First-principles data

With HSE06 on r²SCAN geometries, we obtain for an In atom (neighbours O at 2.05, 2.05, 2.13, 2.30 and 2.61 Å; nearest metal Zn at 3.15 Å; 6.39 Å from the defect) at an O vacancy holding one H (charge 0; as H on metal; the missing O was bonded to 1 Ga and 2 Zn; nearest metals Ga at 1.8 Å, Zn at 2.1 Å, Zn at 2.7 Å, Zn at 2.8 Å and Zn at 3.7 Å) in amorphous In-Ga-Zn-O (In:Ga:Zn = 1:1:2) (remark: a learned potential made the glass; it may ionize in a larger cell; this form is never the stable one in HSE06) a net s spin on the atom (in its PAW sphere) of 0.003 electrons, a net p spin on the atom (in its PAW sphere) of 0.001 electrons and a net d spin on the atom (in its PAW sphere) of 0.001 electrons. With HSE06 on r²SCAN geometries, we obtain for an In atom (neighbours O at 2.07, 2.10 and 2.14 Å; nearest metal Ga at 2.98 Å; 2.22 Å from the defect) with the most spin in its sphere at an O vacancy holding one H (charge 0; as H on metal; the missing O was bonded to 2 In and 2 Ga; nearest metals Ga at 1.9 Å, Ga at 2.1 Å, In at 2.2 Å, In at 2.6 Å and Ga at 3.4 Å) in indium gallium oxide (amorphous, 2 In per 1 Ga) (remark: a learned potential made the glass; it may ionize in a larger cell; this form is never the stable one in HSE06) a net s spin on the atom (in its PAW sphere) of 0.166 electrons, a net p spin on the atom (in its PAW sphere) of 0.077 electrons and a net d spin on the atom (in its PAW sphere) of 0.011 electrons. Calculations on a Zn atom (neighbours O at 1.93, 1.98 and 2.02 Å; nearest metal Zn at 2.93 Å; 1.89 Å from the defect) with the most spin in its sphere at an O vacancy (charge +1; the missing O was bonded to 4 Zn; nearest metals Zn at 1.9 Å, Zn at 1.9 Å, Zn at 2.7 Å, Zn at 2.7 Å and Zn at 3.4 Å) in amorphous In-Ga-Zn oxide (In:Ga:Zn = 1:1:4) with HSE06 on r²SCAN geometries (remark: a learned potential made the glass; it may ionize in a larger cell; this form is never the stable one in HSE06) yield a net s spin on the atom (in its PAW sphere) of 0.087 electrons, a net p spin on the atom (in its PAW sphere) of 0.065 electrons and a net d spin on the atom (in its PAW sphere) of -0.004 electrons. With LAK on r²SCAN geometries, we obtain for an O atom (neighbours Ga at 1.80 Å (which has 3 O), Zn at 1.97 Å (4 O), In at 2.12 Å (6 O); 2.76 Å from the defect) at an O vacancy holding one H (charge 0; as H on metal; the missing O was bonded to 2 In, 1 Ga and 1 Zn; nearest metals Zn at 2.1 Å, In at 2.2 Å, In at 2.2 Å, Ga at 2.2 Å and Zn at 3.4 Å) in amorphous In-Ga-Zn-O (In:Ga:Zn = 2:1:3) (remark: a learned potential made the glass; this form is never the stable one in HSE06) a net s spin on the atom (in its PAW sphere) of 0.002 electrons and a net p spin on the atom (in its PAW sphere) of 0.047 electrons. Calculations on an In atom (neighbours O at 2.09, 2.14 and 2.15 Å; nearest metal Ga at 2.95 Å; 1.79 Å from the defect) with the most spin in its sphere at an O vacancy holding one H (charge 0; as H on metal; the missing O was bonded to 2 In and 1 Ga; nearest metals Ga at 1.6 Å, In at 1.8 Å, In at 3.2 Å, Ga at 3.2 Å and Zn at 3.5 Å) in amorphous In-Ga-Zn-O (In:Ga:Zn = 2:1:2) with LAK on r²SCAN geometries (remark: a learned potential made the glass; this form is never the stable one in HSE06) yield a net s spin on the atom (in its PAW sphere) of 0.181 electrons, a net p spin on the atom (in its PAW sphere) of 0.105 electrons and a net d spin on the atom (in its PAW sphere) of -0.005 electrons. With DFT-r2SCAN, we obtain for a Zn atom (neighbours O at 1.91, 1.96, 1.98 and 2.01 Å; nearest metal Zn at 2.86 Å; 3.26 Å from the defect) at interstitial H (charge 0; as H on metal; nearest metals Ga at 1.8 Å, Ga at 2.5 Å, Zn at 2.7 Å, Zn at 3.1 Å and Zn at 3.3 Å) in amorphous In-Ga-Zn oxide (In:Ga:Zn = 1:3:6) (remark: a learned potential made the glass; this form is never the stable one in HSE06) a net s spin on the atom (in its PAW sphere) of -0.002 electrons, a net p spin on the atom (in its PAW sphere) of -0.002 electrons and a net d spin on the atom (in its PAW sphere) of 0.007 electrons. Calculations on a Zn atom (neighbours O at 1.96, 1.96, 2.00 and 2.00 Å; H at 1.69 Å; nearest metal Zn at 2.96 Å; 1.69 Å from the defect) at interstitial H (charge 0; as H on metal; nearest metals Zn at 1.7 Å, In at 2.1 Å, In at 2.5 Å, Zn at 2.9 Å and Zn at 3.0 Å) in amorphous In-Zn oxide (In:Zn = 1:2) with HSE06 on r²SCAN geometries (remark: a learned potential made the glass; the structure isn't a minimum in HSE06; this form is never the stable one in HSE06) yield a net s spin on the atom (in its PAW sphere) of -0.014 electrons, a net p spin on the atom (in its PAW sphere) of -0.007 electrons and a net d spin on the atom (in its PAW sphere) of 0.085 electrons. Calculations on an O atom (neighbours In at 2.10 Å (which has 4 O), In at 2.24 Å (6 O), In at 2.42 Å (6 O), In at 2.50 Å (6 O); 3.35 Å from the defect) at an O vacancy (charge +1; the missing O was bonded to 4 In; nearest metals In at 2.1 Å, In at 2.2 Å, In at 2.6 Å, In at 2.6 Å and In at 3.7 Å) in amorphous In-Ga-Zn oxide (In:Ga:Zn = 3:1:1) with DFT-r2SCAN (remark: a learned potential made the glass; it may ionize in a larger cell; this form is never the stable one in HSE06) yield a net s spin on the atom (in its PAW sphere) of 0.004 electrons and a net p spin on the atom (in its PAW sphere) of 0.049 electrons. With HSE06 on r²SCAN geometries, we obtain for a Zn atom (neighbours O at 1.86, 1.94, 2.14 and 2.17 Å; H at 1.76 Å; nearest metal Zn at 2.87 Å; 1.76 Å from the defect) at interstitial H (charge 0; as H on metal; nearest metals Zn at 1.8 Å, Ga at 3.1 Å, Zn at 3.2 Å, In at 3.2 Å and In at 3.3 Å) in amorphous InGaZnO4 of low density (5.24 g/cm³) (remark: a learned potential made the glass; this form is never the stable one in HSE06) a net s spin on the atom (in its PAW sphere) of -0.017 electrons, a net p spin on the atom (in its PAW sphere) of 0.015 electrons and a net d spin on the atom (in its PAW sphere) of 0.071 electrons. Calculations on an In atom (neighbours O at 2.12, 2.15, 2.19, 2.26 and 2.32 Å; nearest metal Zn at 3.04 Å; 2.18 Å from the defect) with the most spin in its sphere at an O vacancy (charge +1; the missing O was bonded to 2 In and 3 Zn; nearest metals Zn at 1.9 Å, In at 2.2 Å, Zn at 2.4 Å, Zn at 2.6 Å and In at 2.6 Å) in indium zinc oxide (amorphous, 1 In per 1 Zn) with LAK on r²SCAN geometries (remark: a learned potential made the glass; it may ionize in a larger cell; this form is never the stable one in HSE06) yield a net s spin on the atom (in its PAW sphere) of 0.062 electrons, a net p spin on the atom (in its PAW sphere) of 0.054 electrons and a net d spin on the atom (in its PAW sphere) of 0.008 electrons. With HSE06 on r²SCAN geometries, we obtain for an O atom (neighbours In at 2.12 Å (which has 4 O), In at 2.23 Å (4 O), In at 2.25 Å (6 O), In at 2.33 Å (6 O); 2.53 Å from the defect) at an O vacancy (charge +1; the missing O was bonded to 3 In and 1 Zn; nearest metals In at 1.7 Å, Zn at 2.4 Å, In at 2.7 Å, In at 2.9 Å and In at 2.9 Å) in indium zinc oxide (amorphous, 5 In per 1 Zn) (remark: a learned potential made the glass; it may ionize in a larger cell; this form is never the stable one in HSE06) a net s spin on the atom (in its PAW sphere) of 0.008 electrons and a net p spin on the atom (in its PAW sphere) of 0.045 electrons. With LAK on r²SCAN geometries, we obtain for an H atom (neighbours Zn at 1.65 Å (which has 3 O); nearest O at 2.73 and 2.78 Å) at an O vacancy holding one H (charge 0; as H on metal; the missing O was bonded to 2 In and 2 Zn; nearest metals Zn at 2.0 Å, In at 2.1 Å, In at 2.4 Å, Zn at 3.0 Å and Zn at 3.1 Å) in indium zinc oxide (amorphous, 1 In per 3 Zn) (remark: a learned potential made the glass; this form is never the stable one in HSE06) a net s spin on the atom (in its PAW sphere) of 0.026 electrons. Calculations on a Ga atom (neighbours O at 1.84, 1.95, 2.02 and 2.06 Å; nearest metal Ga at 2.73 Å; 1.74 Å from the defect) with the most spin in its sphere at an O vacancy (charge +1; the missing O was bonded to 1 In and 2 Ga; nearest metals Ga at 1.7 Å, Ga at 1.8 Å, In at 2.5 Å, In at 3.5 Å and In at 3.8 Å) in indium gallium oxide (amorphous, 1 In per 1 Ga) with DFT-r2SCAN (remark: a learned potential made the glass; this form is never the stable one in HSE06) yield a net s spin on the atom (in its PAW sphere) of 0.069 electrons, a net p spin on the atom (in its PAW sphere) of 0.083 electrons and a net d spin on the atom (in its PAW sphere) of 0.010 electrons. Calculations on a Ga atom (neighbours O at 1.88, 1.92, 1.96, 1.97 and 1.98 Å; nearest metal Ga at 2.87 Å; 4.31 Å from the defect) at an O vacancy (charge +1; the missing O was bonded to 3 In; nearest metals In at 2.0 Å, In at 2.2 Å, In at 2.8 Å, Ga at 3.3 Å and Ga at 3.9 Å) in amorphous In-Ga-Zn-O (In:Ga:Zn = 1:2:1) with LAK on r²SCAN geometries (remark: a learned potential made the glass; this form is never the stable one in HSE06) yield a net s spin on the atom (in its PAW sphere) of 0.004 electrons, a net p spin on the atom (in its PAW sphere) of 0.000 electrons and a net d spin on the atom (in its PAW sphere) of 0.001 electrons. Calculations on an O atom (neighbours Ga at 1.83 Å (which has 4 O), Ga at 1.83 Å (4 O), Zn at 2.07 Å (4 O); 2.55 Å from the defect) at an O vacancy (charge +1; the missing O was bonded to 2 Ga and 2 Zn; nearest metals Ga at 2.2 Å, Ga at 2.3 Å, Zn at 2.4 Å, Zn at 2.6 Å and Ga at 3.5 Å) in gallium zinc oxide (amorphous, 2 Ga per 1 Zn) with DFT-r2SCAN (remark: a learned potential made the glass; this form is never the stable one in HSE06) yield a net s spin on the atom (in its PAW sphere) of 0.004 electrons and a net p spin on the atom (in its PAW sphere) of 0.037 electrons. Calculations on an O atom (neighbours Ga at 1.83 Å (which has 4 O), Ga at 1.87 Å (4 O), Ga at 2.02 Å (6 O); 2.6 Å from the defect) at interstitial H (charge 0; as unbonded H; nearest metals Ga at 2.6 Å, Ga at 2.9 Å, Ga at 2.9 Å, Ga at 2.9 Å and Ga at 3.0 Å) in glassy Ga2O3 with LAK on r²SCAN geometries (remark: a learned potential made the glass; the structure isn't a minimum in HSE06; this form is never the stable one in HSE06) yield a net s spin on the atom (in its PAW sphere) of 0.002 electrons and a net p spin on the atom (in its PAW sphere) of 0.035 electrons. Calculations on an H atom (neighbours Zn at 1.67 Å (which has 3 O), Zn at 1.78 Å (4 O); nearest O at 2.46 and 2.71 Å) at interstitial H (charge 0; as H on metal; nearest metals Zn at 1.7 Å, Zn at 1.8 Å, Zn at 3.1 Å, Zn at 3.3 Å and Ga at 3.3 Å) in amorphous Ga-Zn oxide (Ga:Zn = 1:5) with DFT-r2SCAN (remark: a learned potential made the glass; the structure isn't a minimum in HSE06; this form is never the stable one in HSE06) yield a net s spin on the atom (in its PAW sphere) of 0.075 electrons. Calculations on an In atom (neighbours O at 2.05, 2.09, 2.17, 2.22 and 2.23 Å; nearest metal Ga at 3.08 Å; 4.29 Å from the defect) at an O vacancy (charge +1; the missing O was bonded to 2 Ga and 1 Zn; nearest metals Ga at 1.8 Å, Ga at 1.8 Å, Zn at 2.7 Å, Ga at 3.5 Å and Zn at 3.5 Å) in amorphous In-Ga-Zn-O (In:Ga:Zn = 2:3:1) with LAK on r²SCAN geometries (remark: a learned potential made the glass; this form is never the stable one in HSE06) yield a net s spin on the atom (in its PAW sphere) of -0.002 electrons, a net p spin on the atom (in its PAW sphere) of -0.002 electrons and a net d spin on the atom (in its PAW sphere) of 0.000 electrons. Calculations on a Ga atom (neighbours O at 1.86, 1.89, 2.01 and 2.27 Å; nearest metal Zn at 3.00 Å; 1.81 Å from the defect) with the most spin in its sphere at an O vacancy holding one H (charge 0; as H on metal; the missing O was bonded to 2 Ga and 1 Zn; nearest metals Ga at 1.8 Å, Ga at 2.0 Å, Zn at 2.1 Å, Ga at 2.9 Å and Ga at 3.6 Å) in amorphous In-Ga-Zn oxide (In:Ga:Zn = 1:4:1) with LAK on r²SCAN geometries (remark: a learned potential made the glass; it may ionize in a larger cell; this form is never the stable one in HSE06) yield a net s spin on the atom (in its PAW sphere) of 0.198 electrons, a net p spin on the atom (in its PAW sphere) of 0.107 electrons and a net d spin on the atom (in its PAW sphere) of -0.003 electrons. With DFT-r2SCAN, we obtain for a Ga atom (neighbours O at 1.79, 1.82 and 1.86 Å; nearest metal Zn at 3.16 Å; 1.85 Å from the defect) with the most spin in its sphere at an O vacancy (charge +1; the missing O was bonded to 1 Ga and 2 Zn; nearest metals Ga at 1.9 Å, Zn at 2.2 Å, Zn at 2.3 Å, Zn at 3.3 Å and Zn at 3.4 Å) in gallium zinc oxide (amorphous, 1 Ga per 2 Zn) (remark: a learned potential made the glass; this form is never the stable one in HSE06) a net s spin on the atom (in its PAW sphere) of 0.073 electrons, a net p spin on the atom (in its PAW sphere) of 0.092 electrons and a net d spin on the atom (in its PAW sphere) of 0.008 electrons. Calculations on an O atom (neighbours Ga at 1.84 Å (which has 3 O), Ga at 1.88 Å (4 O), In at 2.20 Å (5 O); 2.05 Å from the defect) at an O vacancy (charge +1; the missing O was bonded to 1 In and 2 Ga; nearest metals Ga at 1.5 Å, Ga at 2.0 Å, In at 2.5 Å, Ga at 3.3 Å and Ga at 3.6 Å) in indium gallium oxide (amorphous, 1 In per 5 Ga) with HSE06 on r²SCAN geometries (remark: a learned potential made the glass; this form is never the stable one in HSE06) yield a net s spin on the atom (in its PAW sphere) of 0.007 electrons and a net p spin on the atom (in its PAW sphere) of 0.071 electrons. Calculations on an In atom (neighbours O at 2.12, 2.14, 2.16, 2.16 and 2.43 Å; nearest metal Ga at 3.06 Å; 2.77 Å from the defect) at an O vacancy holding one H (charge 0; as H on metal; the missing O was bonded to 1 In, 1 Ga and 1 Zn; nearest metals Ga at 1.9 Å, In at 2.0 Å, Zn at 2.3 Å, In at 2.8 Å and Ga at 3.0 Å) in amorphous In-Ga-Zn-O (In:Ga:Zn = 3:2:1) with DFT-r2SCAN (remark: a learned potential made the glass; it may ionize in a larger cell; this form is never the stable one in HSE06) yield a net s spin on the atom (in its PAW sphere) of 0.029 electrons, a net p spin on the atom (in its PAW sphere) of 0.018 electrons and a net d spin on the atom (in its PAW sphere) of 0.008 electrons. Calculations on an O atom (neighbours Ga at 1.80 Å (which has 3 O), In at 2.11 Å (5 O), In at 2.11 Å (5 O); 3.14 Å from the defect) at an O vacancy (charge +1; the missing O was bonded to 3 In and 1 Ga; nearest metals Ga at 1.9 Å, In at 2.3 Å, In at 2.5 Å, In at 2.8 Å and In at 3.5 Å) in amorphous In-Ga-Zn-O (In:Ga:Zn = 10:1:1) with LAK on r²SCAN geometries (remark: a learned potential made the glass; this form is never the stable one in HSE06) yield a net s spin on the atom (in its PAW sphere) of 0.005 electrons and a net p spin on the atom (in its PAW sphere) of 0.039 electrons. With DFT-r2SCAN, we obtain for an In atom (neighbours O at 2.08, 2.08, 2.10 and 2.24 Å; nearest metal Zn at 3.18 Å; 1.9 Å from the defect) with the most spin in its sphere at an O vacancy (charge +1; the missing O was bonded to 3 In; nearest metals In at 1.9 Å, In at 2.1 Å, In at 2.2 Å, Zn at 3.5 Å and Zn at 3.6 Å) in indium zinc oxide (amorphous, 2 In per 1 Zn) (remark: a learned potential made the glass; the structure isn't a minimum in HSE06; it may ionize in a larger cell; this form is never the stable one in HSE06) a net s spin on the atom (in its PAW sphere) of 0.064 electrons, a net p spin on the atom (in its PAW sphere) of 0.049 electrons and a net d spin on the atom (in its PAW sphere) of 0.007 electrons. With DFT-r2SCAN, we obtain for an In atom (neighbours O at 2.09, 2.11, 2.12 and 2.17 Å; nearest metal In at 3.16 Å; 2.32 Å from the defect) with the most spin in its sphere at an O vacancy (charge +1; the missing O was bonded to 3 In and 1 Zn; nearest metals In at 2.2 Å, In at 2.3 Å, Zn at 2.6 Å, In at 2.6 Å and Ga at 3.3 Å) in amorphous In-Ga-Zn oxide (In:Ga:Zn = 4:1:1) (remark: a learned potential made the glass; it may ionize in a larger cell; this form is never the stable one in HSE06) a net s spin on the atom (in its PAW sphere) of 0.068 electrons, a net p spin on the atom (in its PAW sphere) of 0.033 electrons and a net d spin on the atom (in its PAW sphere) of 0.006 electrons. With HSE06 on r²SCAN geometries, we obtain for an In atom (neighbours O at 2.05, 2.12, 2.18, 2.21, 2.30 and 2.55 Å; nearest metal Ga at 3.15 Å; 5.31 Å from the defect) at an O vacancy holding one H (charge 0; as H on metal; the missing O was bonded to 1 In and 3 Ga; nearest metals Ga at 2.1 Å, In at 2.1 Å, Ga at 2.3 Å, Ga at 2.4 Å and Ga at 3.3 Å) in indium gallium oxide (amorphous, 1 In per 2 Ga) (remark: a learned potential made the glass; this form is never the stable one in HSE06) a net s spin on the atom (in its PAW sphere) of 0.001 electrons, a net p spin on the atom (in its PAW sphere) of 0.001 electrons and a net d spin on the atom (in its PAW sphere) of 0.000 electrons. Calculations on an O atom (neighbours Ga at 1.86 Å (which has 3 O), Ga at 1.88 Å (4 O), Zn at 1.97 Å (4 O); 2.98 Å from the defect) at an O vacancy (charge +1; the missing O was bonded to 2 Ga and 1 Zn; nearest metals Ga at 1.5 Å, Zn at 2.3 Å, Ga at 2.4 Å, Ga at 3.0 Å and Zn at 3.5 Å) in gallium zinc oxide (amorphous, 5 Ga per 1 Zn) with LAK on r²SCAN geometries (remark: a learned potential made the glass; this form is never the stable one in HSE06) yield a net s spin on the atom (in its PAW sphere) of 0.006 electrons and a net p spin on the atom (in its PAW sphere) of 0.042 electrons. With LAK on r²SCAN geometries, we obtain for an H atom (neighbours Zn at 1.59 Å (which has 3 O), Zn at 1.70 Å (3 O); nearest O at 2.48 and 2.75 Å) at an O vacancy holding one H (charge 0; as H on metal; the missing O was bonded to 3 In and 1 Zn; nearest metals Zn at 1.9 Å, In at 2.5 Å, Zn at 2.6 Å, In at 2.6 Å and In at 2.8 Å) in amorphous In-Ga-Zn-O (In:Ga:Zn = 5:1:6) (remark: a learned potential made the glass; the structure isn't a minimum in HSE06; it may ionize in a larger cell; this form is never the stable one in HSE06) a net s spin on the atom (in its PAW sphere) of 0.003 electrons. Calculations on an O atom (neighbours Ga at 1.84 Å (which has 3 O), Ga at 1.93 Å (5 O), Ga at 1.97 Å (4 O); 1.97 Å from the defect) at an O vacancy holding one H (charge 0; as H on metal; the missing O was bonded to 3 Ga; nearest metals Ga at 1.8 Å, Ga at 1.9 Å, Ga at 2.3 Å, Zn at 3.1 Å and Zn at 3.2 Å) in gallium zinc oxide (amorphous, 1 Ga per 1 Zn) with HSE06 on r²SCAN geometries (remark: a learned potential made the glass; this form is never the stable one in HSE06) yield a net s spin on the atom (in its PAW sphere) of 0.011 electrons and a net p spin on the atom (in its PAW sphere) of 0.128 electrons. With HSE06 on r²SCAN geometries, we obtain for a Ga atom (neighbours O at 1.80, 1.83 and 1.93 Å; nearest metal Zn at 2.78 Å; 1.67 Å from the defect) with the most spin in its sphere at an O vacancy (charge +1; the missing O was bonded to 1 In, 1 Ga and 2 Zn; nearest metals Ga at 1.7 Å, Zn at 2.1 Å, Zn at 2.2 Å, In at 2.4 Å and Zn at 3.5 Å) in amorphous In-Ga-Zn-O (In:Ga:Zn = 4:2:3) (remark: a learned potential made the glass; this form is never the stable one in HSE06) a net s spin on the atom (in its PAW sphere) of 0.096 electrons, a net p spin on the atom (in its PAW sphere) of 0.109 electrons and a net d spin on the atom (in its PAW sphere) of 0.010 electrons. Calculations on a Zn atom (neighbours O at 1.95, 1.95 and 1.98 Å; H at 1.68 Å; nearest metal Ga at 3.15 Å; 1.68 Å from the defect) at interstitial H (charge 0; as H on metal; nearest metals Zn at 1.7 Å, Zn at 1.8 Å, Zn at 3.0 Å, In at 3.6 Å and In at 3.7 Å) in amorphous In-Ga-Zn-O (In:Ga:Zn = 3:1:2) with LAK on r²SCAN geometries (remark: a learned potential made the glass; the structure isn't a minimum in HSE06; this form is never the stable one in HSE06) yield a net s spin on the atom (in its PAW sphere) of 0.004 electrons, a net p spin on the atom (in its PAW sphere) of 0.017 electrons and a net d spin on the atom (in its PAW sphere) of 0.040 electrons. With HSE06 on r²SCAN geometries, we obtain for an O atom (neighbours Ga at 1.84 Å (which has 4 O), Ga at 1.84 Å (3 O), Zn at 2.09 Å (5 O); 2.59 Å from the defect) at an O vacancy (charge +1; the missing O was bonded to 1 In, 1 Ga and 2 Zn; nearest metals Ga at 1.6 Å, Zn at 1.8 Å, In at 2.6 Å, Zn at 2.8 Å and Ga at 3.4 Å) in amorphous In-Ga-Zn-O (In:Ga:Zn = 1:3:2) (remark: a learned potential made the glass; this form is never the stable one in HSE06) a net s spin on the atom (in its PAW sphere) of 0.004 electrons and a net p spin on the atom (in its PAW sphere) of 0.057 electrons.